Calculated properties

α-cristobalite SiO2(101) with 4.9 single silanols per nm², reaction O-Ni(C5H5)* + H2O + H2O → O-Ni(OH)* + CpH + H2O (co-reactant's ligand exchange; following O-H* + NiCp2 → O-Ni(C5H5)* + CpH; the grafted Ni is bonded to one O of the surface), 1.63 nm² cell
functional: transition-state theory on RPBE//r2SCAN+rVV10
remark: r2SCAN+rVV10 missed its lab check on barriers; a higher saddle may lie on the way; a spin crossing wasn't calculated; the path was followed in a higher electronic state
log10 of the rate constant of crossing the barrier in s⁻¹ (from the adsorbed state, 100 °C): -5.3
log10 of the rate constant of crossing the barrier in s⁻¹ (from the adsorbed state, 200 °C): -1.7
log10 of the rate constant of crossing the barrier in s⁻¹ (from the adsorbed state, 300 °C): 0.6
log10 of the rate constant of crossing the barrier in s⁻¹ (from the adsorbed state, 400 °C): 2.3